{"formula": "double perovskite WZnBa₂O₆", "xc": "PBEsol", "median energy of the optical transitions [eV]": 7.632}
{"formula": "CuSrSeF", "sg": "P4/nmm, no. 129", "case": "biaxially strained by -1.5% in the (001) plane", "xc": "MS2", "median energy of the optical transitions [eV]": 5.851}
{"formula": "Ga₄PAsSb₂", "sg": "Amm2, no. 38", "case": "at p = 0.5 GPa", "xc": "r2SCAN", "median energy of the optical transitions [eV]": 3.812}
{"formula": "Ti₂ZrHfO₈", "sg": "P4̄2m, no. 111", "xc": "r2SCAN", "median energy of the optical transitions [eV]": 6.813}